An O atom (neighbours Ga at 1.93 Å (which has 6 O), In at 2.16 Å (5 O), In at 2.19 Å (5 O)) in amorphous InGaZnO4 (defect-free, quenched sample 4, 1 eV broadening, energy scale calibrated to ZnO's measured peak) was studied in r2SCAN with a full core hole (remark: not checked against measurements; a learned potential made the glass), where its peak cross-section of the O K-edge absorption (1st of 3 peaks) equals 0.71 Mb, its peak cross-section of the O K-edge absorption (2nd of 3 peaks) equals 1.01 Mb and its peak cross-section of the O K-edge absorption (3rd of 3 peaks) equals 0.94 Mb.